DFT results

At the r²SCAN on HSE06 geometries level, a N–Ca defect pair (N_O–Ca_Hf) in monoclinic HfO2 (No. 14) (charge +1, spin 1, on the O site with 3 Hf at a mean 2.08 Å, about C1 symmetry, nucleus: Hf with 7 O at 2.06 to 2.30 Å and 1 N at 2.93 Å, 2.93 Å from the atom with the most spin) (remark: the isotropic part lacks core polarization) shows an isotropic hyperfine coupling constant of ¹⁷⁷Hf of 7.92 MHz and a ¹⁷⁷Hf dipolar HFC A_dip (A∥ = A_iso + 2A_dip) of 0.83 MHz.